Computed values

Task: estimate the HISS result for N_O in amorphous In-Zn oxide (In:Zn = 1:5) (O site originally coordinated by three Zn at 2.02, 2.04 and 2.05 Å and one In at 2.30 Å) (remark: a learned potential made the glass; not checked against measurements, and a related check on crystals missed; one site in one model).
Answer: reaction energy for filling the oxygen vacancy with ½N₂ (charge state 0 → -1, Fermi level at the CBM, negative if favorable) -0.52 eV and reaction energy for filling the oxygen vacancy with ½N₂ (charge state +2 → -1, Fermi level at the CBM, negative if favorable) -0.85 eV

Q: What does BEEF-vdW on rescaled rev-vdW-DF2 geometries give for Al in place of one Ti atom 4.2 Å below the TiN(100) surface (remark: the same calculation in rev-vdW-DF2 missed its lab check on pure metals)?
A: The formation energy of substitutional Al on the Ti site (referenced to the elemental solids) is 1.54 eV.

Q: What does transition-state theory with Eckart tunneling on r2SCAN-D4//ωB97X-D3(BJ) give for the gas-phase abstraction Pt(MeCp)(CH3)3 + NH2 → Pt(cyclo[C(CH2)CHCHCHCH])(CH3)3 + NH3 (remark: not checked against measurements)?
A: The log10 rate constant (cm3 molecule-1 s-1, 100 °C, high-P limit) is -13.7, the log10 rate constant (cm3 molecule-1 s-1, 200 °C, high-P limit) is -13.7, the log10 rate constant (cm3 molecule-1 s-1, 300 °C, high-P limit) is -13.6 and the log10 rate constant (cm3 molecule-1 s-1, 400 °C, high-P limit) is -13.6.

Q: What does r2SCAN give for an In atom (bonded to 5 O; to 6 O without the defect; 2.44 Å from the defect) at an O vacancy (charge +2; the missing O was bonded to 3 In and 1 Zn; nearest metals In at 2.4 Å, In at 2.4 Å, In at 2.5 Å, Zn at 2.5 Å and Zn at 3.2 Å) in amorphous In-Ga-Zn oxide (In:Ga:Zn = 4:1:1) (remark: such values missed their lab check, which had only other elements; a learned potential made the glass)?
A: The ¹¹⁵In C_Q is -103 MHz and the electric-field-gradient (EFG) asymmetry η is 0.61.

Q: What does r2SCAN+rVV10 give for cation-anion co-doped m-ZrO₂ (P21/c), Ga on 6.25% of cation sites, F on 3.12% of anion sites (0 GPa, Zr₃₀Ga₂O₆₂F₂ quasirandom supercell, single configuration) (remark: not checked against measurements)?
A: The K_VRH is 197 GPa and the polycrystalline shear modulus in the Hill approximation is 83 GPa.

Q: What does r2SCAN give for the Σ17 (410)[001] symmetric tilt grain boundary in fcc Ir?
A: The nearest-neighbor Ir-Ir distance (shortest) is 2.30 Å.

Q: What does HSE06 give for interstitial chromium in cubic InP (#216)?
A: The d_NN(Cr–P) at q = +2 is 2.47 Å and the d_NN(Cr–P) at q = +1 is 2.55 Å.

Task: estimate the rev-vdW-DF2 result for the Langmuir–Hinshelwood step cyclo[C(CHC)CH(O)CHCHCHCH](a) + O(a) → cyclo[C(CHC)CH(O)CCHCHCH](a) + OH(a) over Ru(10-15) (remark: this method missed its lab check).
Answer: activation barrier from reactants adsorbed at infinite separation 1.93 eV

Task: estimate the transition-state theory on optB88-vdW//r2SCAN+rVV10 result for the reaction [C6H15O3Si]* + MoO2Cl2 → Cl* + [C6H15O3Si]MoO2Cl* at a full inhibitor layer of trimethoxy(propyl)silane (bound by Si(nPr)(OMe)3 → SiC6H15O3* + ½ H2; 1.8 per nm²) on clean Pt(111) (10 Pa gas pressure, 1.67 nm² cell) (remark: not checked against measurements; from a constrained structure, not a true saddle; the product can fall back, so it assumes a further step that takes 1 s; the top may be a constrained point on the way into the layer; with estimated vibrations).
Answer: lg(r_net / s⁻¹) per site, competing pathways excluded, T = 250 °C -7.0, lg(r_net / s⁻¹) per site, competing pathways excluded, T = 400 °C -8.3 and lg(r_net / s⁻¹) per site, competing pathways excluded, T = 550 °C -9.2

Q: What does HSE06 on r2SCAN geometries give for N-doped 3C-SiC (F-43m) with 3.7% of the C sites substituted (1.8×10²¹ cm⁻³) (neutral dopants in a periodic supercell, undoped r2SCAN lattice parameters, without SOC) (remark: this method missed its lab check)?
A: The m*_e,opt of the undoped host in the RBA at matched carrier density is 0.371 m0 and the bare plasma energy for the same number of electrons in the rigid bands of the undoped host is 2.58 eV.

Q: What does ωB97X-D3(BJ) give for gaseous SnH2Ph⁻ (singlet, anion of: dihydrido(phenyl)tin)?
A: The zero-point energy E_ZP is 2.767 eV.

Q: What does ωB97M-V/SMD//B3LYP-D4 give for neutral Si–N hydrolysis of Si(NH₂)₂F-NHSiH₃ (Si3N4 cluster model) in water (no further explicit waters, etchant at 1 mol/L, associative path) (remark: this method missed its lab check; the change with temperature is unreliable; probably overstates the barrier, as another protonated group would leave first; ωB97M-V's Si-N barriers are far below those from measured etch rates)?
A: The ΔG‡ at 80 °C (maximum rise in G from the reactants or any prior minimum) is 117.0 kJ mol⁻¹, the common logarithm of the transition-state theory (TST) rate per bond per second in pure water at 80 °C is -4.4, the ΔG‡ at 160 °C (maximum rise in G from the reactants or any prior minimum) is 117.8 kJ mol⁻¹ and the common logarithm of the transition-state theory (TST) rate per bond per second in pure water at 160 °C is -1.3.

Task: estimate the transition-state theory on PBE0-D3(BJ) with Lindemann falloff result for the gas-phase reaction Al(N(CH3)2)2(CH3) → AlH(N(CH3)2)(CH3) + CH3NCH2 (remark: the same calculation in ωB97M-V missed its lab check on main-group rates; the saddle lies below the separated products).
Answer: log10 of the pressure-dependent rate constant in s⁻¹ at 300 °C and 100 Pa of N₂ -2.5

Q: What does HSE06 on r2SCAN geometries give for an O atom (bonded to 2 In, 1 Ga and 1 Zn; 2.95 Å from the defect) at an O vacancy (charge 0; the missing O was bonded to 2 In and 2 Ga; nearest metals In at 1.6 Å, Ga at 2.0 Å, Ga at 2.4 Å, In at 2.6 Å and Zn at 2.9 Å) in a-InGaZnO₄ (remark: such values missed their lab check; a learned potential made the glass)?
A: The C_Q(¹⁷O) is 1.91 MHz.

Q: What does PBEsol on rescaled RPBE geometries give for vacancy-trapped hydrogen in Co (#225) (FM order, vacancy fraction at its equilibrium value, P_H₂ = 1 bar, formation of compound phases not considered) (remark: not checked against measurements)?
A: The log10 of the hydrogen solubility (atoms per host atom) at 100 °C is -24.4, the log10 of the hydrogen solubility (atoms per host atom) at 400 °C is -14.6 and the log10 of the hydrogen solubility (atoms per host atom) at 800 °C is -10.0.

Task: estimate the r2SCAN+rVV10 result for the reaction O-H* + SiMe(NMe2)3 → O-SiMe(NMe2)2* + HNMe2 (SiMe(NMe2)3 = tris(dimethylamino)(methyl)silane) on amorphous SiO2 with 4.1 OH per nm² (1.45 nm² cell) (remark: this method missed its lab check on barriers; one patch of a glass that a learned potential made; the slab has a lower form).
Answer: activation barrier relative to the adsorbed state 0.77 eV, ΔE‡ relative to the separated reactants -0.50 eV and largest step barrier relative to a minimum on the path 0.91 eV